Simulation summary

DD-RSH-CAM run on MgZn7Se8 [F-43m], Mo at an interstitial site, ordered alloy (remark: a lower state may be missing; this method missed its lab check on levels) finished: emission width at 300 K (hole capture at charge +1) = 0.30 eV
HSE run on zincblende GaAs [F-43m], N-H pair (N_As–H_i), spin state with total moment 1 μB for defect charge 0 and 0 μB for defect charge -1, metastable form of the defect at charge -1 (remark: such values missed their lab check) finished: emission width at 0 K (hole capture at charge -1) = 0.18 eV
r2SCAN ΔSCF run on TiN(111)/o-Hf0.5Zr0.5O2/TiN(111) heterostructure with extra O at an areal density of 5.6 nm⁻², Ti atom (bonded to 3 N at 2.03 to 2.08 Å, 1 O at 2.37 Å and 1 Si at 2.54 Å; bonded to the added Si; in the electrode's outer plane that the polarization points towards) at Si on Hf's site (2.0 Å into the orthorhombic Hf0.5Zr0.5O2 from the electrode's outer plane that the polarization points towards) in a stack (remark: atoms' shifts narrowly missed their lab check; one small model of the interface; the oxide has a head-to-head domain wall; includes a wider rearrangement of the stack; atoms move off their sites) finished: core-level Ti 2p3/2 binding energy (from the Fermi level, calibrated to one measured line) = 454.38 eV, core-level Ti 2p binding-energy shift (relative to the mean line inside the electrode without the defect) = -0.77 eV
rev-vdW-DF2 run on reaction W((CH3)3CN)2(N(CH3)2)2(g) + 3 H2(g) → W(s) + 4 HCN(g) + 8 CH4(g) (remark: this method missed its lab check, putting depositions too far uphill) finished: electronic reaction energy = 2.74 eV, reaction free energy with each gas at 1 bar (200 °C) = -3.50 eV, reaction free energy with each gas at 1 bar (300 °C) = -4.72 eV, reaction free energy with each gas at 1 bar (400 °C) = -5.92 eV
r2SCAN molecular dynamics run on reconstructed bare m-HfO2 (001), with O swapped for 2 Br at 2.8 nm⁻², recoil ejection of HfBr from the surface, outward-normal kick to the whole HfBr group, 3 Hf-O and 1 Hf-Br bonds to the surface, Hf 2.47 Å below the highest atom, 1.06 nm² cell, 0 K (remark: not checked against measurements) finished: outward kinetic energy left to the HfBr2O once it has escaped (estimated after a recoil of 16.43 eV) = 2.02 eV, outward kinetic energy left to the HfBrO once it has escaped (estimated after a recoil of 25.17 eV) = 9.26 eV
rev-vdW-DF2//r2SCAN+rVV10 run on (10-10)-oriented GaN functionalized with a single NH2 at every surface Ga site and a single H at every surface N site, reaction N-GaCl2* + NH3 → N-GaCl(NH2)* + HCl (co-reactant's ligand exchange; following N-H* + GaCl3 → N-GaCl2* + HCl; the grafted Ga is bonded to one N and one NH2 of the surface), A_cell = 0.99 nm² (remark: not checked against measurements) finished: adsorption energy before reaction (negative if bound) = -0.43 eV, reaction energy (from the separated reactants to the separated products) = 1.02 eV, reaction energy (from the separated reactants to the separated products, at the best site found) = 0.95 eV, reaction energy (from the separated reactants to the adsorbed products, before desorption) = -0.47 eV, desorption energy of the gaseous product = 1.49 eV
r²SCAN run on amorphous indium zinc oxide with an atomic In:Zn ratio of 2:1, O atom (bonded to 3 In; 2.52 Å from the defect) at an O vacancy holding one H (charge -1; as H on metal; the missing O was bonded to 4 In; nearest metals In at 1.7 Å, In at 2.4 Å, In at 2.5 Å, In at 2.5 Å and Zn at 2.8 Å) (remark: not checked against measurements; a learned potential made the glass; it may ionize in a larger cell; metals trap two of the electrons, and in HSE06 such forms are almost never as stable as charge +1; includes a lasting rearrangement of the glass; without the cell's charged background, about 0.2 eV higher per unit of positive charge; with the core hole its sign may differ) finished: initial-state O 1s binding-energy shift (relative to its element's mean in the defect-free film) = 0.05 eV, initial-state O 1s binding-energy shift (relative to the same atom without the defect) = 0.33 eV
r2SCAN with HSE06 band edges run on luzonite Ga3AlAs4 [P-43m], Ta incorporated on the Al sublattice, ordered alloy finished: highest stable charge = 2 e, lowest stable charge = 0.00 e